First-principles data

Crystal  Case  Theory  Remark  Mean Br-Hf ICOHP (added Br bonded to 1 Hf) [eV]  Mean Br-Hf bond order ICOBI (added Br bonded to 1 Hf)
initially bare amorphous HfO2, after adsorbing 0.8 HBr per nm²  1.20 nm² cell  r2SCAN+rVV10  from a provisional projection; one patch of a glass that a learned potential made  -4.78  0.89